Q: What does HSEsol give for a (110)-oriented surface of CoIr3Si2 [Pmc21] (10.4 Å thick film) (remark: doubtful)?
A: The E_vac − E_F is 5.07 eV.

Task: estimate the TASK result for the (0001) surface of Sc4RhNi2 [R-3m] (21.6 Å film).
Answer: E_vac − E_F 2.14 eV